DFT results

[r2SCAN+rVV10] LaBa4SbSe4 [I4/m], (110) face: specific surface energy = 0.6 J m-2
[r2SCAN+rVV10] Ti3Mg2Se8 [P2_13], (100) face: specific surface energy = 0.4 J m-2
[r2SCAN+rVV10] Ni2CsTe3 [R-3m], (0001) face, spin-paired calculation: specific surface energy = 0.2 J m-2
[DFT (r2SCAN)] A15 Nb3Ge [Pm-3n], (321) surface: specific surface energy = 2.1 J m-2
[DFT (r2SCAN)] Ta4Zn2LaBa5O18 [P3], (0001) face: specific surface energy = 0.6 J m-2
[DFT (r2SCAN)] Cu47PdGe6 [P1], (1-11) face: specific surface energy = 1.4 J m-2
[DFT (r2SCAN)] monoclinic silver orthovanadate, (10-1) face: specific surface energy = 0.5 J m-2
[DFT (r2SCAN)] Ca5Si2O10 [P2_1/c], (20-3) face (remark: perhaps lowered by a distortion): specific surface energy = 1.1 J m-2
[DFT (PBEsol)] Ni4CaB [P6/mmm], (20-21) face, spin-paired calculation: specific surface energy = 2.0 J m-2
[r2SCAN+rVV10] SnCaTe2 [Fd-3m], (110) face: specific surface energy = 0.5 J m-2
[DFT (r2SCAN)] Be3Zn2Te5 [P2_1], (100) face: specific surface energy = 0.3 J m-2
[DFT (r2SCAN)] Sr6In2NF [I4/mmm], (001) surface: specific surface energy = 0.6 J m-2
[r2SCAN+rVV10] orthorhombic lunar caustic, (100) face, another termination: specific surface energy = 0.4 J m-2
[DFT (r2SCAN)] NbTa [P4_2/mmc], (211) face: specific surface energy = 2.4 J m-2
[DFT (r2SCAN)] Ga2Mn [P-1], (110) face: specific surface energy = 1.0 J m-2
[DFT (r2SCAN)] W7Ti [P4/mmm], (312) face: specific surface energy = 3.7 J m-2
[r2SCAN+rVV10] NbSc15Bi12Ca16S20 [R3m], (01-15) face: specific surface energy = 0.8 J m-2
[DFT (r2SCAN)] AlTcTi2 [P4/mmm], (110) face: specific surface energy = 2.3 J m-2
[DFT (r2SCAN)] Th2O2S [P-3m1], (10-13) face: specific surface energy = 1.0 J m-2
[DFT (r2SCAN)] Pt8K2P [Amm2], (151) face: specific surface energy = 1.1 J m-2
[DFT (r2SCAN)] Pd5Au4In [Cmmm], (010) surface: specific surface energy = 1.1 J m-2
[DFT (r2SCAN)] Ta2Co2AlGe [P-4m2], (112) surface: specific surface energy = 2.5 J m-2
[DFT (r2SCAN)] Ba2TiO6Te [R3], (11-20) face: specific surface energy = 0.5 J m-2
[DFT (r2SCAN)] Ga24In8O47Te [P1], (11-1) face: specific surface energy = 0.5 J m-2